Computed values

compound  symmetry  case  theory  result
rutile germania  -  Ir at the Ge position (Ir_Ge), substitution level 1/8  mBEEF  net magnetic moment of the simulation cell (spin only) 1 Bohr magnetons; largest on-site spin moment 0.662 Bohr magnetons
C2HfN2Ti3  P4mm  (110)-oriented surface, 4.4 Å thick film  HSE06  theoretical energy band gap 0.00 eV